First-principles data

- SnThCl6 (space group P-31c, No. 163): r2SCAN+rVV10 EFG V_zz (Cl) 6.68 ×10²¹ V/m², asymmetry parameter η of the Cl EFG tensor 0.34, absolute value of eQV_zz/h at the chlorine nucleus 13.2 MHz, frequency of the uppermost Cl NQR line 6.72 MHz